Crystal  System  Functional  Remark  Result
interstitial O in amorphous In-Zn oxide (In:Zn = 2:1)  at a site where it rests at charge 0 as a peroxide ion, with O bonded to In at 2.26 Å, In at 2.31 Å, In at 2.34 Å, and O bonded to In at 2.22 Å, In at 2.33 Å, Zn at 2.47 Å, Fermi level at the conduction band minimum, against ½O2  r2SCAN  a learned potential made the glass; not checked against measurements, and a related check on crystals missed; one site in one model; includes a lasting rearrangement of the glass  defect formation energy, q = -2 -0.70 eV
atomic H adsorbed on Si-terminated Mo3Si(110) precovered with 4.4 Cl per nm²  1.35 nm² cell  RPBE//rev-vdW-DF2  the same calculation in rev-vdW-DF2 missed its lab check on clean surfaces  E$_{f}$ [reference species: H$_{2}$(g)] -0.06 eV; coverage-induced change in adsorption energy from the clean surface (positive if weaker) -0.13 eV
Si vacancy (V_Si) near the SiO$_{2}$/4H-SiC(1$\bar{1}$00) interface  0.2 Å into the 4H-SiC from interface 2, at a site bonded to 3 C + 1 O, Fermi level at the VBM of 4H-SiC, against Si  r2SCAN  one site in one model; a broken-symmetry spin state; not checked against measurements  formation energy (q = -1) 9.56 eV
atomic H adsorbed on Si-terminated tetragonal WSi2(112) precovered with 7.2 F per nm²  1.24 nm² cell  rev-vdW-DF2  this method missed its lab check on clean surfaces; the surface itself rearranges; may include a further rebuilding of the surface  E$_{f}$ [reference species: H$_{2}$(g)] -0.30 eV; coverage-induced change in adsorption energy from the clean surface (positive if weaker) 0.28 eV